Computed values

Formula & Space group & Functional & Largest screened d-shell local moment in the paramagnetic phase [μ_B] & Instantaneous d-shell moment (maximum over sites) [μ_B] \\
\hline
LiNbOsPb & F-43m & PBEsol+DMFT & 0.000 & 1.696 \\